First-principles data

CaZr<sub>2</sub>Ir<sub>2</sub> in #139 (-3% biaxial strain in the (001) plane) was studied in r²SCAN, where its lattice strain Δd/d<sub>0</sub> of the (001) planes equals 3.052 %. Within r²SCAN, LaCuAl<sub>2</sub>Ga in #107 (-1.5% biaxial strain in the (001) plane) is found to have a lattice strain Δd/d<sub>0</sub> of the (001) planes of 1.524 %.